Within HSE06, Cu2Au7 (space group P-31m) is found to have a calculated band gap of 0.00 eV.